Within r2SCAN meta-GGA, Gd(OH)Se [P21/m] is found to have a bulk modulus B of 64 GPa.